With SevenNet-0+D3(BJ) (machine-learned potential), we obtain for NaLi$_3$O$_4$ (space group P$\bar{1}$) (P-1 order with 56% unlike pairs) (remark: doubtful: the cells may differ in a second way, such as a distortion that only some of them made, so their differences needn't come from the stated change) a volume of 10 Å^3/atom.